Calculated properties

formula & symmetry & method & result \\
\hline
KMgSbTe3 & P21/m, monoclinic & r2SCAN+rVV10 & magnitude of e²qQ/h at the Mg site 1.86 MHz; highest Mg NQR frequency 0.497 MHz; V_zz(Sb) -7.85 ×10²¹ V/m²; antimony electric field gradient (EFG) asymmetry parameter 0.03; magnitude of e²qQ/h at the Sb site 103 MHz; highest Sb NQR frequency 30.9 MHz \\
ζ-MnZn13 & - & DFT (r2SCAN) & formation enthalpy -0.02 eV atom⁻¹ \\